Simulation summary

Q: What does r²SCAN on r²SCAN+rVV10 geometries give for a Br atom (bonded to Ti; one of 4 alike) of intact adsorbed TiBr4 on α-cristobalite SiO2(101) surface with 4.9 single silanol groups per nm² (coverage 0.61 per nm²)?
A: The Br Bader charge (ground state) is -0.45 e, the final-state Bader charge of Br, including the core-hole charge is 0.14 e, the increase in the adsorbate's Bader electron population with the core hole (an overestimate of the charge transfer) is 0.07 and the difference between the highest and lowest initial-state Br 3d5/2 shifts of like atoms is 0.21 eV.

Q: What does transition-state theory on r²SCAN+rVV10 give for one Ar atom on free-standing monolayer h-BN with a triangular nine-atom hole (six B and three N) whose 9 rim atoms each carry one H (remark: not checked against measurements; rough, by a factor of ten or more; no tunnelling)?
A: The log10 of the permeation rate per pore in s⁻¹ from the gas at 1 bar and 25 °C is 5.2, the log10 of the pre-exponential factor in s⁻¹ for permeation per pore from the gas at 1 bar and 25 °C is 6.3, the log10 of the permeation rate per pore in s⁻¹ from the gas at 1 bar and 400 °C is 6.0 and the log10 of the pre-exponential factor in s⁻¹ for permeation per pore from the gas at 1 bar and 400 °C is 6.5.

Q: What does HSE06 give for the Co_Si defect in beta-SiC (remark: this method missed its lab check on levels)?
A: The PL FWHM (300 K, electron capture, initial charge +1) is 0.46 eV.

Q: What does LAK on r²SCAN geometries give for an O atom (bonded to 2 Ga and 1 Zn; to 1 In and 2 Ga without the defect; 2.06 Å from the defect) at an O vacancy (charge +2; the missing O was bonded to 1 Ga and 3 Zn; nearest metals Zn at 2.1 Å, Zn at 2.1 Å, Ga at 2.1 Å, Zn at 2.3 Å and Ga at 3.1 Å) in non-crystalline InGaZnO4 (remark: such values missed their lab check; a learned potential made the glass)?
A: The ¹⁷O quadrupole coupling C_Q (eQV_zz/h) is 4.41 MHz.

Q: What does LDA give for zb-GaN:Sc with Sc on 41.7% of cation sites (stress-free, one quasi-random Ga28Sc20N48 cell) (remark: not checked against measurements)?
A: The relative energy (wurtzite phase = 0) is 91.0 meV per formula unit.

Task: estimate the HSE06 result for Pd substitutional at the Mo site of freestanding single-layer 2H-MoS2 (remark: the spin is unsure; may be a broken-symmetry spin state; such sites, shapes and spins missed their lab check).
Answer: net magnetic moment from spin at q = 0 0.0 μ_B

Q: What does ωB97X-D3(BJ) give for the gas-phase ligand exchange MoO2F2 + Zn(C2H5)2 → MoO2(C2H5)F + Zn(C2H5)F?
A: The entropy change of the reaction at 298 K and 1 bar is 7.3 J/(mol K) and the ΣZPE(products) − ΣZPE(reactants) is 0.1 kJ mol⁻¹.

Q: What does B2GP-PLYP-D3(BJ)//ωB97X-D3(BJ) give for the polar dissociation of an isolated MoF2Cl4 molecule to MoF2Cl3⁺ and Cl⁻ by electron impact (remark: not checked against measurements)?
A: The minimum energy thermochemically required for the reaction at 0 K is 7.33 eV.

Q: What does r²SCAN+rVV10//rev-vdW-DF2 give for adsorbed Mo(C6H6)(CO)3 on Mo(110) (remark: the same calculation in rev-vdW-DF2 missed its lab check on binding energies)?
A: The ΔG_ads (harmonic approximation, 200 °C, 10 Pa) is -4.31 eV, the ΔG_ads (harmonic approximation, 300 °C, 10 Pa) is -3.97 eV and the ΔG_ads (harmonic approximation, 400 °C, 10 Pa) is -3.64 eV.

Q: What does r²SCAN+rVV10 with HSE06 band edges give for the Bi_W defect in tungstenite (WS2) (#194) (remark: not converged with the cell's size; spin-orbit coupling matters here, and is left out; a charge may not be stable; a lower state may be missing; this method missed its lab check)?
A: The (−1/−2) CTL above the VBM is 1.29 eV and the (−1/−2) CTL below the CBM is 0.29 eV.

Q: What does r²SCAN+rVV10 give for a lone B atom on a single substrate-free layer of pristine 2D h-BN (at the transition state for passing through) (remark: bonds of the sheet break open; changing places with one of the sheet's atoms may be far easier)?
A: The vertical distance from the central plane of the sheet is 0.93 Å, the net Bader charge of boron is 0.49 e, the magnetic moment in the PAW sphere of B is 0.09 μB, the minimum B(guest)–N(sheet) distance is 1.32 Å, the shortest distance from the guest B to the sheet's B is 1.57 Å and the maximum displacement magnitude u_max among sheet atoms is 1.98 Å.

Task: estimate the scalar-relativistic r²SCAN result for the Ca + Re system (two neutral atoms in free space) (lowest electronic state found, relative to the separate atoms) (remark: not checked against measurements).
Answer: pair interaction energy at an interatomic distance of 0.7 Å 632.5 eV, pair interaction energy at an interatomic distance of 0.8 Å 373.1 eV and pair interaction energy at an interatomic distance of 0.9 Å 224.9 eV

Q: What does scalar-relativistic ωB97M-V give for the Pd + Sb system (two neutral atoms in free space) (lowest electronic state found, classical scattering by the repulsive part of the potential, by centre-of-mass energy) (remark: not checked against measurements)?
A: The cross section for momentum transfer at an energy of 100 eV is 5.34 Å², the cross section for momentum transfer at an energy of 300 eV is 3.51 Å², the cross section for momentum transfer at an energy of 1000 eV is 1.96 Å² and the cross section for momentum transfer at an energy of 3000 eV is 1.07 Å².

Task: estimate the PBEsol on r²SCAN+rVV10 geometries result for an unsupported 5-cation-layer (111) slab cleaved from ferroelectric o-HfO2 (Pca21) (polar axis c, with 1 H2O taken up on each face per 45 Å² cell) (remark: the same calculation in r2SCAN+rVV10 missed its lab check; includes the effect of the field from its faces' net charge).
Answer: ΔE per adsorbed H2O with respect to the clean film (negative when adsorption is favored) -1.620 eV

Q: What does HSE06 on r²SCAN geometries give for an H atom (neighbours Ga at 1.57 Å (which has 3 O), Ga at 2.10 Å (4 O); nearest O at 2.46 and 2.71 Å) at interstitial H (charge -1; as H on metal; nearest metals Ga at 1.6 Å, Ga at 2.1 Å, Ga at 3.0 Å, Ga at 3.1 Å and Zn at 3.3 Å) in amorphous Ga-Zn-O with Ga:Zn = 5:1 (remark: such values missed their lab check, which had only other elements; a learned potential made the glass; usually not the lowest form at this charge; includes a lasting rearrangement of the glass)?
A: The ²H quadrupolar coupling constant (C_Q) is 0.074 MHz and the asymmetry parameter η of the electric field gradient tensor is 0.26.

Q: What does rev-vdW-DF2//r²SCAN+rVV10 give for the reaction YH2* + F* + H2(g) → YH3* + HF(g) at a top Y atom (originally bonded to 8 F) on YF3 (010) surface (1.66 nm² cell) (remark: not checked against measurements)?
A: The reaction energy for uptake of the ligand is 2.36 eV.

Task: estimate the r²SCAN ΔSCF result for the O_N defect in w-AlN (charge +1, atom: Al with 3 N at 1.86 to 1.87 Å and 1 O at 1.95 Å, 2.0 Å from the defect) (remark: such values missed their lab check, which had only other elements).
Answer: Al 2p core-level shift (CLS) referenced to the ideal bulk crystal 1.20 eV, initial-state term of ΔE_B(Al 2p) (defective minus perfect crystal) 1.12 eV and final-state term of the Al 2p CLS (referenced to the defect-free bulk) 0.08 eV

Q: What does rev-vdW-DF2 give for PH2* → PH* + H* on Al/Co-terminated CoAl(110) (remark: this method missed its lab check)?
A: The activation energy (E_a) relative to the adsorbed reactant state is 0.27 eV.

Q: What does RPBE ΔSCF on r²SCAN+rVV10 geometries give for a surface Al atom (bonded to 6 Ru and 3 Al, and to N of the adsorbate; level with the adsorbate-free surface's top heavy atom) beside adsorbed atomic N on bare RuAl(110) (coverage 1.00 per nm²) (remark: its lab check passed, but had no case like this; its calibration, in a metal, may not carry over)?
A: The Al 2p3/2 core-level binding energy relative to E_F (calibrated against one experimental peak) is 72.27 eV.

Task: estimate the RPBE//r²SCAN+rVV10 result for the reaction Al* + 3 H(Me2amd)(g) → Al vacancy holding 3 H + Al(Me2amd)3(g) (Me2amd = N,N'-dimethylacetamidinate) at a top Al atom (originally bonded to 3 O) on bare alpha-Al2O3(0001) (1.37 nm² cell) (remark: r2SCAN+rVV10 missed its lab check on which materials etch).
Answer: overall reaction energy per removed atom -0.30 eV

Task: estimate the CCSD(T)//ωB97X-D3(BJ) result for the gas-phase dipolar dissociation e⁻ + MoBr(CO)2 → MoBr(CO)⁻ + CO⁺ + e⁻ (remark: not checked against measurements; a ground state's spin is unsure).
Answer: minimum energy thermochemically required for the reaction at 0 K 13.66 eV

Task: estimate the B2GP-PLYP-D3(BJ)//ωB97X-D3(BJ) result for gaseous V(O)H⁻ (quartet, anion of: hydridooxovanadium) (remark: the doublet is spin-contaminated, so the true gap may differ much).
Answer: E_el(doublet) − E_el(quartet) 0.30 eV

Task: estimate the HSE06 on r²SCAN+rVV10 geometries result for tetragonal (P42/nmc) Hf0.5Zr0.5O2:Al with Al at a cation-site fraction of 12.5% and compensating V_O at an O-site fraction of 3.12% (clamped to the polar phase's (111) plane at -2% biaxial strain, in its own lowest orientation, one quasi-random Hf14Zr14Al4O62 cell) (remark: not checked against measurements; the tetragonal cell is distorted, and is tetragonal only on average).
Answer: calculated band gap E_g (counting any defect levels) 5.41 eV

Q: What does RPBE give for interstitial O at the Σ11 (113)[1-10] symmetric tilt grain boundary in L12 Al3Sc (0.9 solute atoms per nm²) (remark: not checked against measurements)?
A: The segregation energy relative to the equivalent site in bulk Al3Sc (negative if bound), most stable site is -0.98 eV.

Q: What does LAK on r²SCAN geometries give for an O atom (bonded to 1 In, 2 Ga and 1 Zn; 2.73 Å from the defect) at an O vacancy holding one H (charge -1; as H on metal; the missing O was bonded to 2 In and 1 Ga; nearest metals In at 1.9 Å, In at 2.1 Å, Ga at 2.9 Å, In at 3.1 Å and Ga at 3.2 Å) in amorphous In-Ga-Zn oxide (In:Ga:Zn = 4:2:3) (remark: such values missed their lab check; a learned potential made the glass; it may ionize in a larger cell; metals trap two of the electrons, and in HSE06 such forms are almost never as stable as charge +1; includes a lasting rearrangement of the glass)?
A: The ¹⁷O quadrupole coupling C_Q (eQV_zz/h) is -3.01 MHz.

Task: estimate the r²SCAN+rVV10 result for yttrium and tantalum co-doped Hf0.5Zr0.5O2, monoclinic P21/c polymorph, 6.25% and 6.25% of cation sites respectively (clamped to the polar phase's (001) plane at +2% biaxial strain, in its own lowest orientation, one quasi-random Hf14Zr14Y2Ta2O64 cell) (remark: not checked against measurements).
Answer: one third of the trace of the static dielectric tensor at fixed strain 18.9, static permittivity normal to the film at fixed strain, with its long axis in the film's plane and its twofold axis in the film's plane 21.6, mean optical dielectric constant 4.71, lowest eigenvalue of the clamped static dielectric tensor 15.7, intermediate principal value of the clamped static dielectric tensor 19.3 and highest principal static k value at fixed strain 21.7

Q: What does LDA give for zb-AlN:In with In on 25% of cation sites (stress-free, one quasi-random Al36In12N48 cell) (remark: not checked against measurements)?
A: The relative energy (wurtzite phase = 0) is -62.1 meV per formula unit.

Task: estimate the r²SCAN result for the Σ29 (423)[11-2] symmetric tilt grain boundary in rock-salt MgO (remark: from thin grains and few k-points, so it can be tenths of an eV off).
Answer: highest occupied level relative to the bulk valence band maximum 0.35 eV and lowest unoccupied level with respect to the bulk conduction band bottom -1.34 eV

Q: What does PBEsol give for [1-210](10-14) STGB of hcp Re (remark: not checked against measurements)?
A: The separation work is 5.82 J/m².

Q: What does r²SCAN + Boltzmann transport with a constant mean free path give for Mg4Ir7As6 (magnesium iridium arsenide) (#229) (r2SCAN structure) (remark: this method missed its lab check)?
A: The apparent carrier conc. n_Hall at 295 K (from magnitude of avg. R_H) is 1.15 ×10²² cm⁻³ and the μ_H/λ at 295 K (mean free path λ in nm) is 2.08 cm²/(V s).

Q: What does PBEsol give for the C11b-phase MoSi2 bicrystal boundary of symmetric tilt type, with grain boundary plane (307) and rotation axis [010] (remark: not checked against measurements; the cut leaves faces that lie above the crystal's plain ones)?
A: The separation work is 3.98 J/m².

Task: estimate the ωB97M(2)//PBE0-D3(BJ) result for the gas-phase reaction Ge(NHMe)4 → GeH(NHMe)3 + HN=CH2 (remark: not checked against measurements).
Answer: reaction enthalpy at 298 K 129.6 kJ mol⁻¹